Simulation summary

* Cu2Al3 [P-3m1, #164]: HISS DOS within ~0.4 eV of EF 0.189 states/eV per atom, highest Γ-point phonon frequency of the simulation cell 361.2 1/cm
* MgCdPd3Si [R3m, #160]: HSE06 DOS within ~0.4 eV of EF 0.213 states/eV per atom
* W2Mo2Si7Ge [I4mm]: r2SCAN DOS within ~0.4 eV of EF 0.107 states/eV per atom, highest Γ-point phonon frequency of the simulation cell 439.4 1/cm, mixing energy relative to WMoGe4 and WMoSi4 in the P4/mmm structure 9.150 meV atom⁻¹
* antiperovskite Sc3InN [Pm-3m]: r2SCAN DOS within ~0.4 eV of EF 0.445 states/eV per atom
* ordered Ta0.5Nb0.5Pt [C2/m, #12]: PBEsol DOS within ~0.4 eV of EF 0.772 states/eV per atom, arithmetic mean of the Voigt and Reuss shear moduli 121.4 GPa, E_Hill 315.4 GPa, highest Γ-point phonon frequency of the simulation cell 232.2 1/cm, mixing energy relative to NbPt and TaPt in the Pmma structure -4.006 meV atom⁻¹, VRH Poisson's ratio 0.299
* Y6Ru4AgAu [I4/mmm, #139]: HSE06 DOS within ~0.4 eV of EF 0.400 states/eV per atom, arithmetic mean of the Voigt and Reuss shear moduli 45.68 GPa, E_Hill 118.9 GPa, highest Γ-point phonon frequency of the simulation cell 214.9 1/cm, VRH Poisson's ratio 0.301, aggregate compressional wave velocity VP 4.407 km/s
* In3B3As2Sb4 [P3m1, #156]: r2SCAN DOS within ~0.4 eV of EF 0.251 states/eV per atom
* HfTiSn4 [I422]: r²SCAN+D3(BJ)-ATM DOS within ~0.4 eV of EF 0.513 states/eV per atom
* beta-YAl3 [R-3m]: LDA DOS within ~0.4 eV of EF 0.335 states/eV per atom
* TaAsSe [Pbcm, #57]: PBEsol DOS within ~0.4 eV of EF 0.516 states/eV per atom, arithmetic mean of the Voigt and Reuss shear moduli 56.23 GPa, E_Hill 147.3 GPa, VRH Poisson's ratio 0.310, aggregate compressional wave velocity VP 4.555 km/s, speed of sound (shear waves, polycrystal) 2.389 km/s
* Pt9CdIn2 [P-3m1]: r2SCAN DOS within ~0.4 eV of EF 0.717 states/eV per atom
* Mo2RuIr5Al4 [I4/mmm], -0.8% uniaxial strain along [100]: BEEF-vdW DOS within ~0.4 eV of EF 0.330 states/eV per atom
* Ca3Hf2ZrSb6 [Cm, #8]: SG4 DOS within ~0.4 eV of EF 0.335 states/eV per atom, mixing energy relative to CaZrSb2 and CaHfSb2 in the R3m structure 0.053 meV atom⁻¹
* C3Si5Ge8 [R3m, #160]: r2SCAN DOS within ~0.4 eV of EF 0.064 states/eV per atom
* antiperovskite Co3InN: PBEsol DOS within ~0.4 eV of EF 0.784 states/eV per atom, spin polarization around the Fermi energy -36.50 %, largest on-site spin moment 0.855 μB
* Pd3TeS4Se [R3, #146]: r²SCAN+D3(BJ) DOS within ~0.4 eV of EF 0.364 states/eV per atom, highest Γ-point phonon frequency of the simulation cell 298.4 1/cm
* TaMnS4 [P2/m, #10]: v2-sregTM DOS within ~0.4 eV of EF 0.431 states/eV per atom, spin polarization around the Fermi energy 19.11 %, largest on-site spin moment 3.340 μB
* ordered FeGa0.5Al0.5 [I4/mmm, #139]: PBEsol DOS within ~0.4 eV of EF 1.119 states/eV per atom, spin polarization around the Fermi energy -57.65 %, largest on-site spin moment 0.705 μB
* Nb10ReNi [I4/mmm, #139]: HSE06 DOS within ~0.4 eV of EF 0.764 states/eV per atom
* rutile VO2 [P4_2/mnm, #136]: PBEsol+SOC DOS within ~0.4 eV of EF 0.564 states/eV per atom, largest on-site spin moment 1.021 μB, maximum absolute local orbital moment 0.022 μB
* ordered Al1.5Ga0.5NAs [Amm2, #38]: vdW-DF-cx DOS within ~0.4 eV of EF 0.174 states/eV per atom
* ordered WNbS2Te0.5Se1.5 [Pm, #6]: rVV10 DOS within ~0.4 eV of EF 0.412 states/eV per atom, arithmetic mean of the Voigt and Reuss shear moduli 24.82 GPa, E_Hill 63.34 GPa, highest Γ-point phonon frequency of the simulation cell 386.5 1/cm, VRH Poisson's ratio 0.276
* Ir5Ni [P4/mmm, #123]: HSEsol DOS within ~0.4 eV of EF 0.670 states/eV per atom
* VZr2S6 [P-31m]: PBEsol+SOC DOS within ~0.4 eV of EF 0.444 states/eV per atom, largest on-site spin moment 1.019 μB, maximum absolute local orbital moment 0.028 μB